Simulation summary

monolayer HfS2 on a polar monolayer of CuInP2S6 (√3×√3 on 1×1 cells, rotated by 30°, the polar layer strained to fit) was studied in r²SCAN+rVV10 (remark: not checked against measurements), where its biaxial strain of the CuInP2S6 layer equals 3.21 %, its magnitude of the electrostatic potential step across a lone CuInP2S6 layer on this lattice equals 0.502 V and its biaxial strain of the HfS2 layer equals 0.00 %.